Computed values

| crystal | case | method | remark | result |
|---|---|---|---|---|
| free-standing Hf$_{0.5}$Zr$_{0.5}$O$_{2}$ slab (parent phase: polar orthorhombic Pca21, orientation: (111), cation layers: 5) | polarization along the c axis, alternating Hf/Zr layers, coverage of 2 H$_{2}$O per 45 Å² on each surface | r2SCAN+rVV10 | not checked against measurements; includes the effect of the field from its faces' net charge | surface excess energy per unit area relative to the parent crystal and gaseous H$_{2}$O at 0 K, averaged over both sides 0.586 J/m2; formation energy relative to monoclinic P21/c bulk and gas-phase H$_{2}$O at 0 K 204.6 meV per cation |
| free-standing (001) slab of tetragonal (P42/nmc) HfO$_{2}$ with 6 cation layers | indexed with a = 3.6 Å, b = 3.6 Å, c = 5.2 Å, 1 × (O → 2 Cl) per 25 Å² surface cell on each side | HSE06 on r2SCAN+rVV10 geometries | not checked against measurements; the film left that phase as it relaxed, and what it became depends on the search | slab excess energy over the bulk crystal and isolated HCl and H$_{2}$O at 0 K, divided by the combined area of both faces 0.628 J/m2; excess energy over the bulk monoclinic (P21/c) polymorph and free HCl and H$_{2}$O molecules at 0 K 320.7 meV per cation; reaction energy ΔE$_{r}$ of the pristine film with HCl, releasing H$_{2}$O, per O replaced by 2 Cl (negative if favourable) -1.113 eV; absolute vacuum-level difference between the two surfaces 1.19 eV |
| free-standing ZrO$_{2}$ slab (parent phase: polar orthorhombic Pca21, orientation: (001), cation layers: 6) | polar axis along c, under +3% biaxial strain, 1 OH⁻ adsorbed on the positive surface and 1 H⁺ on the negative surface per 28 Å² cell | PBEsol on r2SCAN+rVV10 geometries | not checked against measurements; includes the effect of the field from its faces' net charge | excess energy per surface area (mean of both faces, relative to the equally strained crystal and free H2O at 0 K) 1.114 J/m²; energy relative to the bulk monoclinic (P21/c) phase without strain and free H2O at 0 K 466.6 meV per cation |